First-principles data

1. YAlF6 [Fm-3m]: r2SCAN cell volume per atom 15.7 Å³/atom
2. Ga3PSb2 [P3m1, No. 156], at 0.5 GPa: r2SCAN cell volume per atom 25.7 Å³/atom